{"formula": "c-Si", "case": "interstitial technetium atom, charge 0, spin 1/2, about D2d symmetry, nucleus: Si with 4 Si at 2.33 to 2.36 Å, 4.78 Å from the atom with the most spin, mean of 4 alike", "xc": "DD-PBE0 on HSE06 geometries", "remark": "sensitive to the k-mesh", "Voronoi spin population of the atom [electrons]": 0.005}